{"formula": "rearranged form of amorphous HfO2 with F, then modified (O replaced by 2 F: 3.3 per nm²)", "case": "recoil ejection of HfF5 from the surface, kick along the outward normal to the group HfF5 as a whole with ligands that it shared with its neighbours, which has 1 Hf-O, 1 Hf-F and 4 F-Hf bonds to the surface and whose Hf lies 2.21 Å below the highest atom, 1.19 nm² cell at 0 K", "xc": "PBEsol on r2SCAN geometries", "remark": "not checked against measurements; a learned potential made the glass", "ΔE for removal of neutral HfF₅ to infinity (all atoms frozen) [eV]": 13.56}
{"formula": "C2H2 adsorbed on Si/Ti-terminated C54-TiSi2(131) (axes a < b < c)", "xc": "RPBE//rev-vdW-DF2", "remark": "the same calculation in rev-vdW-DF2 missed its lab check on binding energies", "ΔG_ads (harmonic approximation, 200 °C, 10 Pa) [eV]": -0.96, "ΔG_ads (harmonic approximation, 300 °C, 10 Pa) [eV]": -0.69, "ΔG_ads (harmonic approximation, 400 °C, 10 Pa) [eV]": -0.43}